Calculated properties

Crystal, Symmetry, Method, Result
ordered Rb0.5Na0.5ZnP, P-3m1, GAM, C13 7.90 GPa; C33 41.41 GPa; C44 13.69 GPa; Voigt-Reuss-Hill Poisson ratio ν_VRH 0.240; polycrystalline longitudinal sound velocity 4.349 km s⁻¹; transverse sound velocity vt of the polycrystalline aggregate 2.544 km s⁻¹
BaIn2SnO6, R3, PBEsol, C13 83.66 GPa; C33 190.0 GPa; C44 43.48 GPa; Voigt-Reuss-Hill Poisson ratio ν_VRH 0.328; polycrystalline longitudinal sound velocity 5.394 km s⁻¹; transverse sound velocity vt of the polycrystalline aggregate 2.728 km s⁻¹
HfZrRh2P2, R3m, PBEsol, C13 126.7 GPa; C33 278.8 GPa; C44 54.91 GPa; Voigt-Reuss-Hill Poisson ratio ν_VRH 0.345; polycrystalline longitudinal sound velocity 5.477 km s⁻¹; transverse sound velocity vt of the polycrystalline aggregate 2.664 km s⁻¹
Ca2ZnTe3, P-3m1, PBEsol, C13 31.63 GPa; C33 79.35 GPa; C44 17.58 GPa; Voigt-Reuss-Hill Poisson ratio ν_VRH 0.387; polycrystalline longitudinal sound velocity 3.441 km s⁻¹; transverse sound velocity vt of the polycrystalline aggregate 1.477 km s⁻¹
Ga2BP3, P3m1, PBEsol, C13 48.37 GPa; C33 240.1 GPa; C44 59.79 GPa; Voigt-Reuss-Hill Poisson ratio ν_VRH 0.232; HV (empirical estimate) 9.896 GPa; polycrystalline longitudinal sound velocity 6.917 km s⁻¹
Al6TeO12, R-3, PBEsol, C13 157.3 GPa; C33 335.9 GPa; C44 145.4 GPa; Voigt-Reuss-Hill Poisson ratio ν_VRH 0.277; polycrystalline longitudinal sound velocity 9.030 km s⁻¹; transverse sound velocity vt of the polycrystalline aggregate 5.014 km s⁻¹
Hf2WIn, P4/mmm, AM05, C13 111.0 GPa; C33 163.8 GPa; C44 87.22 GPa; Voigt-Reuss-Hill Poisson ratio ν_VRH 0.295; polycrystalline longitudinal sound velocity 4.075 km s⁻¹; transverse sound velocity vt of the polycrystalline aggregate 2.197 km s⁻¹
KBeSb, P-6m2, PBEsol, C13 6.02 GPa; C33 47.13 GPa; C44 13.41 GPa; Voigt-Reuss-Hill Poisson ratio ν_VRH 0.209; polycrystalline longitudinal sound velocity 4.331 km s⁻¹; transverse sound velocity vt of the polycrystalline aggregate 2.626 km s⁻¹
RhNiMg2, P4/mmm, PBEsol, C13 89.60 GPa; C33 163.1 GPa; C44 83.78 GPa; Voigt-Reuss-Hill Poisson ratio ν_VRH 0.273; polycrystalline longitudinal sound velocity 5.615 km s⁻¹; transverse sound velocity vt of the polycrystalline aggregate 3.137 km s⁻¹
ordered Cd0.5Zn1.5GeO4, R-3m, PBEsol, C13 134.1 GPa; C33 252.5 GPa; C44 52.72 GPa; Voigt-Reuss-Hill Poisson ratio ν_VRH 0.354; polycrystalline longitudinal sound velocity 6.320 km s⁻¹; transverse sound velocity vt of the polycrystalline aggregate 3.007 km s⁻¹
TiCo4Ge3, I4/mmm, PBEsol, C13 162.9 GPa; C33 218.7 GPa; C44 41.42 GPa; highest spin magnetic moment among all atomic sites 0.695 μB; Voigt-Reuss-Hill Poisson ratio ν_VRH 0.420; polycrystalline longitudinal sound velocity 5.048 km s⁻¹
MgPbP2, I-42d, LDA, C13 47.65 GPa; C33 77.98 GPa; C44 32.97 GPa; Voigt-Reuss-Hill Poisson ratio ν_VRH 0.322; polycrystalline longitudinal sound velocity 4.279 km s⁻¹; transverse sound velocity vt of the polycrystalline aggregate 2.195 km s⁻¹
Mg2ZnBN3, P63/mmc, GAM, C13 46.57 GPa; C33 235.7 GPa; C44 34.36 GPa; Voigt-Reuss-Hill Poisson ratio ν_VRH 0.295; polycrystalline longitudinal sound velocity 7.330 km s⁻¹; transverse sound velocity vt of the polycrystalline aggregate 3.956 km s⁻¹
Sn3VS7Te, P3m1, rVV10, C13 15.61 GPa; C33 34.11 GPa; C44 9.47 GPa; highest spin magnetic moment among all atomic sites 1.302 μB; Voigt-Reuss-Hill Poisson ratio ν_VRH 0.276
B2NP, P3m1, HSEsol, C13 63.22 GPa; C33 710.9 GPa; C44 185.1 GPa; Voigt-Reuss-Hill Poisson ratio ν_VRH 0.159; HV (empirical estimate) 32.06 GPa; polycrystalline longitudinal sound velocity 12.73 km s⁻¹
Fe2RuGa3, P4/mmm, PBEsol, C13 170.9 GPa; C33 287.2 GPa; C44 125.4 GPa; highest spin magnetic moment among all atomic sites 0.814 μB; Voigt-Reuss-Hill Poisson ratio ν_VRH 0.300; polycrystalline longitudinal sound velocity 5.731 km s⁻¹